Simulation summary

the Nb-Ni compound NbNi2 (Fd-3m, cubic) ((001) plane strained biaxially by +0.8%) was studied in WC, where its average DOS within approximately ±0.2 eV of the Fermi level equals 1.700 states/eV per atom. Within vdW-DF-cx, the indium sulfide In3S4 (Cmmm, orthorhombic) (uniaxial strain ∥ [010]: -3%) is found to have an average DOS within approximately ±0.2 eV of the Fermi level of 0.140 states/eV per atom and a stress along the uniaxial loading direction (positive for tension) of -3.647 GPa. Ni2GeSi (Pmc21, orthorhombic) was studied in optB88-vdW (remark: doubtful: the k-mesh, or the interpolation on it, may be too coarse), where its average DOS within approximately ±0.2 eV of the Fermi level equals 0.296 states/eV per atom. Within WC, A15 iron is found to have an average DOS within approximately ±0.2 eV of the Fermi level of 1.088 states/eV per atom, a spin polarization around the Fermi energy of -25.57 % and a highest spin moment of any atom of 2.441 Bohr magnetons. As measured, Fe (γ, Fm-3m) has an ordered moment of 0.7 μB (for Fe, neutron diffraction). the Au-Ni compound Au4Ni3 (Cm, monoclinic) was studied in PBEsol, where its average DOS within approximately ±0.2 eV of the Fermi level equals 1.207 states/eV per atom, its spin polarization around the Fermi energy equals -51.64 % and its highest spin moment of any atom equals 0.315 Bohr magnetons. Within revTPSS, the Mn-Fe-Co-Ni compound MnFeCo2Ni4 (Pmm2, orthorhombic) ((001) plane strained biaxially by -1.5%) is found to have an average DOS within approximately ±0.2 eV of the Fermi level of 0.810 states/eV per atom, a spin polarization around the Fermi energy of -42.54 % and a highest spin moment of any atom of 3.257 Bohr magnetons. the V-Cu compound VCu (P4/mmm, tetragonal) was studied in LDA, where its average DOS within approximately ±0.2 eV of the Fermi level equals 1.150 states/eV per atom and its ⟨vF⟩ equals 3.954 10⁵ m/s. RbCo3O6 (C2/m) (-2% biaxial strain in the (010) plane) was studied in PBEsol, where its average DOS within approximately ±0.2 eV of the Fermi level equals 0.671 states/eV per atom, its spin polarization around the Fermi energy equals -90.33 %, its highest spin moment of any atom equals 0.540 Bohr magnetons, its energy relative to the unstrained structure equals 5.835 meV per atom and its average in-plane normal stress (+ tensile, − compressive) equals -3.281 GPa. the Ca-Hf-Zr-Ir compound Ca2HfZr3Ir4 (C222, orthorhombic) was studied in OFR2, where its average DOS within approximately ±0.2 eV of the Fermi level equals 0.717 states/eV per atom. MgCoIrSn (F-43m) (+1.5% biaxial strain in the (110) plane) was studied in HLE17, where its average DOS within approximately ±0.2 eV of the Fermi level equals 0.454 states/eV per atom, its ⟨vF⟩ equals 5.961 10⁵ m/s, its spin polarization around the Fermi energy equals -9.35 % and its highest spin moment of any atom equals 1.352 Bohr magnetons. the Co-Ni-Al compound Co2NiAl (Fm-3m, cubic) (uniaxial strain ∥ [111]: -1.6%) was studied in BEEF-vdW, where its average DOS within approximately ±0.2 eV of the Fermi level equals 0.820 states/eV per atom, its ⟨vF⟩ equals 2.549 10⁵ m/s, its spin polarization around the Fermi energy equals -41.74 %, its highest spin moment of any atom equals 1.109 Bohr magnetons, its energy relative to the unstrained structure equals 3.469 meV per atom and its stress along the uniaxial loading direction (positive for tension) equals -5.953 GPa. Within AM05, Hf4CuAl (P4/mmm) (on the lattice of Ti4CuAl) is found to have an average DOS within approximately ±0.2 eV of the Fermi level of 0.681 states/eV per atom. Within BEEF-vdW, the Sc-Ag-Ni-Cd compound Sc4AgNi2Cd (R-3m, rhombohedral) is found to have an average DOS within approximately ±0.2 eV of the Fermi level of 0.799 states/eV per atom. Co2Ni3Pd3 (P2/m) was studied in PBEsol, where its average DOS within approximately ±0.2 eV of the Fermi level equals 1.157 states/eV per atom, its spin polarization around the Fermi energy equals -69.51 % and its highest spin moment of any atom equals 1.841 Bohr magnetons. Within WC, the Ta-Co compound Ta4Co5 (I4/mmm, tetragonal) is found to have an average DOS within approximately ±0.2 eV of the Fermi level of 1.023 states/eV per atom. Within LDA, the hafnium palladium nickel silicide HfPdNi2Si4 (Pm, monoclinic) (uniaxial strain ∥ [001]: +1.2%) is found to have an average DOS within approximately ±0.2 eV of the Fermi level of 0.445 states/eV per atom. Within rev-vdW-DF2, the Ta-Au compound Ta5Au3 (P4/mmm, tetragonal) is found to have an average DOS within approximately ±0.2 eV of the Fermi level of 0.642 states/eV per atom. Within PBEsol, B1 niobium carbide is found to have an average DOS within approximately ±0.2 eV of the Fermi level of 0.357 states/eV per atom and a ⟨vF⟩ of 8.203 10⁵ m/s. the nickel lithium arsenide NiLiAs (F-43m, cubic) was studied in HSE06, where its average DOS within approximately ±0.2 eV of the Fermi level equals 0.412 states/eV per atom and its ⟨vF⟩ equals 9.074 10⁵ m/s. BaMgNi5P2 (P4/mmm) (+0.5% uniaxial strain along [110]) was studied in mBEEF, where its average DOS within approximately ±0.2 eV of the Fermi level equals 0.627 states/eV per atom. the W-In-Sn compound W6InSn (Pm-3, cubic) was studied in PBEsol, where its average DOS within approximately ±0.2 eV of the Fermi level equals 0.531 states/eV per atom. the yttrium indium carbide Y2InC (P63/mmc, hexagonal) was studied in r2SCAN, where its average DOS within approximately ±0.2 eV of the Fermi level equals 0.697 states/eV per atom, its Voigt–Reuss–Hill shear modulus equals 42.75 GPa, its VRH Young's modulus equals 107.1 GPa, its c11 equals 138.9 GPa, its c12 equals 53.67 GPa and its c13 equals 28.10 GPa. Within LDA, the Ta-Fe-Bi compound Ta6FeBi2 (P-62m, hexagonal) is found to have an average DOS within approximately ±0.2 eV of the Fermi level of 0.686 states/eV per atom. the tantalum tungsten boride Ta3WB3 (R3m, rhombohedral) (uniaxial strain ∥ [0001]: +2.25%) was studied in r2SCAN, where its average DOS within approximately ±0.2 eV of the Fermi level equals 0.380 states/eV per atom, its energy relative to the unstrained structure equals 5.862 meV per atom and its stress along the uniaxial loading direction (positive for tension) equals 6.807 GPa. Al5N3P2 (I4/mmm, tetragonal) was studied in HSE06, where its average DOS within approximately ±0.2 eV of the Fermi level equals 0.080 states/eV per atom. the strontium iron oxide Sr2Fe3O5 (Cmmm, orthorhombic) (lattice fixed to that of Sr2Cu3O5) was studied in PBEsol, where its average DOS within approximately ±0.2 eV of the Fermi level equals 0.614 states/eV per atom, its spin polarization around the Fermi energy equals -61.86 % and its highest spin moment of any atom equals 3.000 Bohr magnetons. the Ti-W-Al compound Ti2WAl2 (C2/m, monoclinic) was studied in vdW-DF, where its average DOS within approximately ±0.2 eV of the Fermi level equals 0.709 states/eV per atom. the Mn-Pd compound MnPd (P4/mmm, tetragonal) ((001) plane strained biaxially by +3%) was studied in LDA (remark: not the ground state), where its average DOS within approximately ±0.2 eV of the Fermi level equals 0.671 states/eV per atom, its ⟨vF⟩ equals 4.650 10⁵ m/s, its spin polarization around the Fermi energy equals -52.22 %, its highest spin moment of any atom equals 3.661 Bohr magnetons, its energy relative to the unstrained structure equals 6.623 meV per atom and its average in-plane normal stress (+ tensile, − compressive) equals 1.298 GPa. Experimentally, unstrained MnPd (CuAuI type, P4/mmm) has an ordered moment of 4.4 μB (for Mn, 298 K, neutron diffraction). In2Ga2AsSb3 (R-3m, rhombohedral) was studied in r²SCAN-L (remark: doubtful), where its average DOS within approximately ±0.2 eV of the Fermi level equals 0.594 states/eV per atom. Within TASK, the Fe-Pd-Cu compound FePdCu2 (I-4m2, tetragonal) is found to have an average DOS within approximately ±0.2 eV of the Fermi level of 0.710 states/eV per atom, a ⟨vF⟩ of 2.910 10⁵ m/s, a spin polarization around the Fermi energy of -69.68 % and a highest spin moment of any atom of 3.439 Bohr magnetons. the vanadium manganese germanide VMn2Ge (P4/mmm, tetragonal) ((100) plane strained biaxially by +1.2%) was studied in PBEsol, where its average DOS within approximately ±0.2 eV of the Fermi level equals 0.737 states/eV per atom, its ⟨vF⟩ equals 2.266 10⁵ m/s, its spin polarization around the Fermi energy equals -76.29 %, its highest spin moment of any atom equals 0.718 Bohr magnetons, its energy relative to the unstrained structure equals 4.096 meV per atom and its average in-plane normal stress (+ tensile, − compressive) equals 4.688 GPa. the Zr-Nb compound ZrNb (Pmm2, orthorhombic) (lattice fixed to that of TaNb) was studied in HSE06, where its average DOS within approximately ±0.2 eV of the Fermi level equals 1.302 states/eV per atom.